Simulation summary

When the P_i defect in cubic boron arsenide (F-43m, No. 216) (charge -1, no free-carrier scattering, 1e20 defects/cm³) is calculated with r2SCAN + T-matrix and Boltzmann transport (remark: this method missed its lab check on dopants that give free carriers), the mean phonon-defect scattering rate τ⁻¹ at a frequency of 1.5 THz is 0.41 ns⁻¹, the mean phonon-defect scattering rate τ⁻¹ at a frequency of 2 THz is 1.6 ns⁻¹, the mean phonon-defect scattering rate τ⁻¹ at a frequency of 3 THz is 19 ns⁻¹, the mean phonon-defect scattering rate τ⁻¹ at a frequency of 4 THz is 110 ns⁻¹, the mean phonon-defect scattering rate τ⁻¹ at a frequency of 6 THz is 80 ns⁻¹ and the mean phonon-defect scattering rate τ⁻¹ at a frequency of 8 THz is 79 ns⁻¹.
We ran HSE06 (partly with r2SCAN force constants) + T-matrix and Boltzmann transport on the Fe_Ga defect in monoclinic gallium oxide (octahedral Ga site, charge +2, 3 unpaired electrons, no free-carrier scattering, 1e20 defects/cm³) (remark: the same calculation in r2SCAN missed its lab check on dopants that give free carriers; the defect's scattering is probably a little low; leaves out scattering by the defect's spin or reorientation; the change in the bonds probably reaches beyond the atoms calculated) and found that its mean phonon-defect scattering rate τ⁻¹ at a frequency of 1.5 THz is 2.7 ns⁻¹, its mean phonon-defect scattering rate τ⁻¹ at a frequency of 2 THz is 10 ns⁻¹, its mean phonon-defect scattering rate τ⁻¹ at a frequency of 3 THz is 37 ns⁻¹, its mean phonon-defect scattering rate τ⁻¹ at a frequency of 4 THz is 64 ns⁻¹ and its mean phonon-defect scattering rate τ⁻¹ at a frequency of 6 THz is 80 ns⁻¹.
We ran r2SCAN + T-matrix and Boltzmann transport on Ba on C's site in 3C-SiC (F-43m) (charge +4, no free-carrier scattering, 1e20 defects/cm³) (remark: this method missed its lab check on dopants that give free carriers; the defect's scattering is probably a little low) and found that its mean phonon-defect scattering rate τ⁻¹ at a frequency of 2 THz is 120 ns⁻¹, its mean phonon-defect scattering rate τ⁻¹ at a frequency of 3 THz is 22 ns⁻¹, its mean phonon-defect scattering rate τ⁻¹ at a frequency of 4 THz is 19 ns⁻¹, its mean phonon-defect scattering rate τ⁻¹ at a frequency of 6 THz is 48 ns⁻¹, its mean phonon-defect scattering rate τ⁻¹ at a frequency of 8 THz is 170 ns⁻¹ and its mean phonon-defect scattering rate τ⁻¹ at a frequency of 12 THz is 200 ns⁻¹.
When Sc on Sn's site in rutile SnO2 (P42/mnm) (charge -1, no free-carrier scattering, 1e20 defects/cm³) is calculated with PBEsol (partly with r2SCAN force constants) + T-matrix and Boltzmann transport (remark: the same calculation in r2SCAN missed its lab check on dopants that give free carriers; the defect's scattering is probably a little low), the mean phonon-defect scattering rate τ⁻¹ at a frequency of 1.5 THz is 0.43 ns⁻¹, the mean phonon-defect scattering rate τ⁻¹ at a frequency of 2 THz is 1.3 ns⁻¹, the mean phonon-defect scattering rate τ⁻¹ at a frequency of 3 THz is 9.3 ns⁻¹, the mean phonon-defect scattering rate τ⁻¹ at a frequency of 4 THz is 27 ns⁻¹, the mean phonon-defect scattering rate τ⁻¹ at a frequency of 6 THz is 33 ns⁻¹ and the mean phonon-defect scattering rate τ⁻¹ at a frequency of 8 THz is 53 ns⁻¹.
When the Se_N defect in wurtzite aluminum nitride (charge -1, no free-carrier scattering, 1e20 defects/cm³) is calculated with r2SCAN + T-matrix and Boltzmann transport (remark: this method missed its lab check on dopants that give free carriers; the defect's scattering is probably a little low), the mean phonon-defect scattering rate τ⁻¹ at a frequency of 2 THz is 1.7 ns⁻¹, the mean phonon-defect scattering rate τ⁻¹ at a frequency of 3 THz is 16 ns⁻¹, the mean phonon-defect scattering rate τ⁻¹ at a frequency of 4 THz is 200 ns⁻¹, the mean phonon-defect scattering rate τ⁻¹ at a frequency of 6 THz is 150 ns⁻¹, the mean phonon-defect scattering rate τ⁻¹ at a frequency of 8 THz is 180 ns⁻¹ and the mean phonon-defect scattering rate τ⁻¹ at a frequency of 12 THz is 190 ns⁻¹.
When the Sn_Si defect in diamond cubic silicon (neutral, 1e20 defects/cm³) is calculated with r2SCAN + T-matrix and Boltzmann transport (remark: this method missed its lab check), the mean phonon-defect scattering rate τ⁻¹ at a frequency of 1 THz is 0.36 ns⁻¹, the mean phonon-defect scattering rate τ⁻¹ at a frequency of 1.5 THz is 2.8 ns⁻¹, the mean phonon-defect scattering rate τ⁻¹ at a frequency of 2 THz is 21 ns⁻¹, the mean phonon-defect scattering rate τ⁻¹ at a frequency of 3 THz is 240 ns⁻¹, the mean phonon-defect scattering rate τ⁻¹ at a frequency of 4 THz is 84 ns⁻¹ and the mean phonon-defect scattering rate τ⁻¹ at a frequency of 6 THz is 74 ns⁻¹.
When the As_Al defect in alpha-alumina (charge +2, no free-carrier scattering, 1e20 defects/cm³) is calculated with r2SCAN + T-matrix and Boltzmann transport (remark: this method missed its lab check on dopants that give free carriers; the defect's scattering is probably a little low), the mean phonon-defect scattering rate τ⁻¹ at a frequency of 2 THz is 0.36 ns⁻¹, the mean phonon-defect scattering rate τ⁻¹ at a frequency of 3 THz is 2.3 ns⁻¹, the mean phonon-defect scattering rate τ⁻¹ at a frequency of 4 THz is 10 ns⁻¹, the mean phonon-defect scattering rate τ⁻¹ at a frequency of 6 THz is 150 ns⁻¹, the mean phonon-defect scattering rate τ⁻¹ at a frequency of 8 THz is 120 ns⁻¹ and the mean phonon-defect scattering rate τ⁻¹ at a frequency of 12 THz is 130 ns⁻¹.
When Cr on Ga's site in wurtzite GaN (P63mc) (charge +1, 2 unpaired electrons, no free-carrier scattering, 1e20 defects/cm³) is calculated with HSE06 (partly with r2SCAN force constants) + T-matrix and Boltzmann transport (remark: the same calculation in r2SCAN missed its lab check on dopants that give free carriers; the defect's scattering is probably a little low; leaves out scattering by the defect's spin or reorientation; the change in the bonds probably reaches beyond the atoms calculated; from a small supercell, whose images affect the defect strongly), the mean phonon-defect scattering rate τ⁻¹ at a frequency of 1 THz is 0.0096 ns⁻¹, the mean phonon-defect scattering rate τ⁻¹ at a frequency of 1.5 THz is 0.053 ns⁻¹, the mean phonon-defect scattering rate τ⁻¹ at a frequency of 2 THz is 0.18 ns⁻¹, the mean phonon-defect scattering rate τ⁻¹ at a frequency of 3 THz is 1.0 ns⁻¹, the mean phonon-defect scattering rate τ⁻¹ at a frequency of 4 THz is 3.5 ns⁻¹ and the mean phonon-defect scattering rate τ⁻¹ at a frequency of 6 THz is 20 ns⁻¹.
We ran PBEsol (partly with r2SCAN force constants) + T-matrix and Boltzmann transport on the N_O defect in periclase (magnesium oxide) (charge +1, 2 unpaired electrons, no free-carrier scattering, 1e20 defects/cm³) (remark: the same calculation in r2SCAN missed its lab check on dopants that give free carriers; the defect's scattering is probably a little low; leaves out scattering by the defect's spin or reorientation; sensitive to a small gap between the defect's levels) and found that its mean phonon-defect scattering rate τ⁻¹ at a frequency of 2 THz is 9.7 ns⁻¹, its mean phonon-defect scattering rate τ⁻¹ at a frequency of 3 THz is 160 ns⁻¹, its mean phonon-defect scattering rate τ⁻¹ at a frequency of 4 THz is 130 ns⁻¹, its mean phonon-defect scattering rate τ⁻¹ at a frequency of 6 THz is 86 ns⁻¹, its mean phonon-defect scattering rate τ⁻¹ at a frequency of 8 THz is 120 ns⁻¹ and its mean phonon-defect scattering rate τ⁻¹ at a frequency of 12 THz is 140 ns⁻¹.
We ran r2SCAN + T-matrix and Boltzmann transport on the As_B defect in boron nitride (F-43m, No. 216) (charge +1, 1 unpaired electron, no free-carrier scattering, 1e20 defects/cm³) (remark: this method missed its lab check on dopants that give free carriers; the defect's scattering is probably a little low; leaves out scattering by the defect's spin or reorientation) and found that its mean phonon-defect scattering rate τ⁻¹ at a frequency of 3 THz is 0.95 ns⁻¹, its mean phonon-defect scattering rate τ⁻¹ at a frequency of 4 THz is 3.9 ns⁻¹, its mean phonon-defect scattering rate τ⁻¹ at a frequency of 6 THz is 61 ns⁻¹, its mean phonon-defect scattering rate τ⁻¹ at a frequency of 8 THz is 610 ns⁻¹, its mean phonon-defect scattering rate τ⁻¹ at a frequency of 12 THz is 120 ns⁻¹ and its mean phonon-defect scattering rate τ⁻¹ at a frequency of 16 THz is 130 ns⁻¹.
When a vacancy on O's site in ZnInGaO4 (R3m) (ordered model, (1 Ga + 3 In)-coordinated O site, charge +2, no free-carrier scattering, 1e20 defects/cm³) is calculated with r2SCAN + T-matrix and Boltzmann transport (remark: this method missed its lab check on dopants that give free carriers; the defect's scattering is probably a little low; the real, disordered material conducts heat much less well; a lower structure may have been missed; this charge state may not be the stable one), the mean phonon-defect scattering rate τ⁻¹ at a frequency of 0.5 THz is 0.023 ns⁻¹, the mean phonon-defect scattering rate τ⁻¹ at a frequency of 1 THz is 0.40 ns⁻¹, the mean phonon-defect scattering rate τ⁻¹ at a frequency of 1.5 THz is 2.2 ns⁻¹, the mean phonon-defect scattering rate τ⁻¹ at a frequency of 2 THz is 13 ns⁻¹, the mean phonon-defect scattering rate τ⁻¹ at a frequency of 3 THz is 55 ns⁻¹ and the mean phonon-defect scattering rate τ⁻¹ at a frequency of 4 THz is 84 ns⁻¹.
We ran HSE06 (partly with r2SCAN force constants) + T-matrix and Boltzmann transport on the Si_Al defect in B3 aluminum arsenide (charge +1, no free-carrier scattering, 1e20 defects/cm³) (remark: the same calculation in r2SCAN missed its lab check on dopants that give free carriers; the defect's scattering is probably a little low) and found that its mean phonon-defect scattering rate τ⁻¹ at a frequency of 0.5 THz is 0.0019 ns⁻¹, its mean phonon-defect scattering rate τ⁻¹ at a frequency of 1 THz is 0.034 ns⁻¹, its mean phonon-defect scattering rate τ⁻¹ at a frequency of 1.5 THz is 0.22 ns⁻¹, its mean phonon-defect scattering rate τ⁻¹ at a frequency of 2 THz is 1.4 ns⁻¹, its mean phonon-defect scattering rate τ⁻¹ at a frequency of 3 THz is 18 ns⁻¹ and its mean phonon-defect scattering rate τ⁻¹ at a frequency of 4 THz is 21 ns⁻¹.
We ran r2SCAN + T-matrix and Boltzmann transport on the P_As defect in cubic indium arsenide (F-43m, No. 216) (neutral, 1e20 defects/cm³) (remark: this method missed its lab check; the host's gap nearly or wholly closes in this functional) and found that its mean phonon-defect scattering rate τ⁻¹ at a frequency of 0.5 THz is 0.011 ns⁻¹, its mean phonon-defect scattering rate τ⁻¹ at a frequency of 1 THz is 0.28 ns⁻¹, its mean phonon-defect scattering rate τ⁻¹ at a frequency of 1.5 THz is 5.3 ns⁻¹ and its mean phonon-defect scattering rate τ⁻¹ at a frequency of 2 THz is 15 ns⁻¹.
We ran PBEsol (partly with r2SCAN force constants) + T-matrix and Boltzmann transport on Au on C's site in C (Fd-3m) (neutral, 3 unpaired electrons, 1e20 defects/cm³) (remark: the same calculation in r2SCAN missed its lab check; leaves out scattering by the defect's spin or reorientation; from a small supercell, whose images affect the defect strongly) and found that its mean phonon-defect scattering rate τ⁻¹ at a frequency of 4 THz is 400 ns⁻¹, its mean phonon-defect scattering rate τ⁻¹ at a frequency of 6 THz is 96 ns⁻¹, its mean phonon-defect scattering rate τ⁻¹ at a frequency of 8 THz is 42 ns⁻¹, its mean phonon-defect scattering rate τ⁻¹ at a frequency of 12 THz is 46 ns⁻¹, its mean phonon-defect scattering rate τ⁻¹ at a frequency of 16 THz is 110 ns⁻¹ and its mean phonon-defect scattering rate τ⁻¹ at a frequency of 24 THz is 110 ns⁻¹.
We ran HSE06 (partly with r2SCAN force constants) + T-matrix and Boltzmann transport on Ag on In's site in zinc-blende InP (F-43m) (charge -2, no free-carrier scattering, 1e20 defects/cm³) (remark: the same calculation in r2SCAN missed its lab check on dopants that give free carriers; the defect's scattering is probably a little low; the change in the bonds probably reaches beyond the atoms calculated) and found that its mean phonon-defect scattering rate τ⁻¹ at a frequency of 0.5 THz is 0.027 ns⁻¹, its mean phonon-defect scattering rate τ⁻¹ at a frequency of 1 THz is 0.70 ns⁻¹, its mean phonon-defect scattering rate τ⁻¹ at a frequency of 1.5 THz is 19 ns⁻¹, its mean phonon-defect scattering rate τ⁻¹ at a frequency of 2 THz is 49 ns⁻¹ and its mean phonon-defect scattering rate τ⁻¹ at a frequency of 3 THz is 44 ns⁻¹.
When the Zn_i defect in diamond-cubic germanium (Fd-3m, No. 227) (neutral, 1e20 defects/cm³) is calculated with HSE06 (partly with r2SCAN force constants) + T-matrix and Boltzmann transport (remark: the same calculation in r2SCAN missed its lab check; from a small supercell, whose images affect the defect strongly), the mean phonon-defect scattering rate τ⁻¹ at a frequency of 0.5 THz is 0.043 ns⁻¹, the mean phonon-defect scattering rate τ⁻¹ at a frequency of 1 THz is 0.95 ns⁻¹, the mean phonon-defect scattering rate τ⁻¹ at a frequency of 1.5 THz is 20 ns⁻¹, the mean phonon-defect scattering rate τ⁻¹ at a frequency of 2 THz is 88 ns⁻¹, the mean phonon-defect scattering rate τ⁻¹ at a frequency of 3 THz is 44 ns⁻¹ and the mean phonon-defect scattering rate τ⁻¹ at a frequency of 4 THz is 90 ns⁻¹.